At the rev-vdW-DF2 level, WReTe4 (P-6m2) (at 6 GPa) shows a density of electronic states g(E) within roughly 0.2 eV on either side of the Fermi level of 0.612 states/eV per atom. According to revTPSS, monoclinic ordered Ge<sub>0.5</sub>Si<sub>0.5</sub>O<sub>2</sub> (Cc) (+1% (100) biaxial strain) has an electron effective mass of 0.56 m0. According to r²SCAN, orthorhombic ordered Nb<sub>0.5</sub>Ta<sub>0.5</sub>N (Imm2) has a density of electronic states g(E) within roughly 0.4 eV on either side of the Fermi level of 0.077 states/eV per atom and a total energy minus that of the P-6m2 configuration in which 25% of pairs are unlike of 0.934 meV atom⁻¹. According to PBEsol, InGaAlSb3 (P3m1) has a lattice constant a of 4.431 Å, a c of 10.83 Å, a density of 5.200 g/cm³ and a ⟨d<sub>NN</sub>⟩ of 2.678 Å.